Simulation summary

Task: estimate the RPBE//rev-vdW-DF2 result for *CH₃CH₂NHCH₃ → *CH₃CHNHCH₃ + *H over Rh(111) (remark: not checked against measurements).
Answer: reaction energy with each species adsorbed separately -0.04 eV

Task: estimate the rev-vdW-DF2 result for gaseous CuC3F5O2, the monomer of Cu4(C3F5O2)4 (C3F5O2 has SMILES O=C([O-])C(F)(F)C(F)(F)F) (from the crystal with space group P-1, 2 formula units per primitive cell, an ordered model of a disordered crystal) (remark: the crystal's bond lengths may be wrong, to judge by measurements).
Answer: permanent dipole moment 4.79 D and lowest vibrational frequency in the harmonic approximation 12 cm^-1

Task: estimate the transition-state theory on optB88-vdW//r2SCAN+rVV10 result for the reaction [C4H10O3P]H* + MoO2Cl2 → [C4H10O3P]MoOCl2(OH)* at a full inhibitor layer of butylphosphonic acid (bound by BuPO3H2 → PC4H10O3* + ½ H2; 5.4 per nm²) on bare W(110) slab (1.48 nm² supercell, gas pressure 10 Pa) (remark: not checked against measurements; with estimated vibrations).
Answer: log10 of the backward rate constant (s⁻¹) at 400 °C 11.2

Task: estimate the a collision-limit estimate on PBE0-D3(BJ) result for the gas-phase reaction AsMe2(iPr) → AsMe2 + iPr (remark: not checked against measurements).
Answer: log₁₀ of the upper-bound high-pressure-limit rate coefficient in s⁻¹ at 200 °C -6.3, log₁₀ of the upper-bound high-pressure-limit rate coefficient in s⁻¹ at 300 °C -1.7 and log₁₀ of the upper-bound high-pressure-limit rate coefficient in s⁻¹ at 400 °C 1.4